DFT results

Crystal, Symmetry, Functional, Computed bandgap [eV]
Be2GeSiP4, "I-4, No. 82", HSE06, 1.56
Co4Fe3Mn, "Im-3m, No. 229", r2SCAN, 0.00
GaGe6As, "I-42m, No. 121", HSE06, 0.61
V3O7, "Pmm2, No. 25", r2SCAN+U+rVV10, 0.00
RbAu2PO4, I-42d, HSE06, 4.59
GaLaCs2Te4, "C2/m, No. 12", HSE06, 1.81
Ca2TeI2, "Immm, No. 71", HSE06+D3, 2.97
NbTi5Sb2, "P-4m2, No. 115", r2SCAN+rVV10, 0.00
Bi2O5, "C2/c, No. 15", HSE06, 0.37
UInBa2S6, "P21/c, No. 14", HSE06, 2.20
Al2Be3SiS8, "P-4, No. 81", HSE06, 3.69
GeTe3, R-3m, vdW-DF3-opt2, 0.00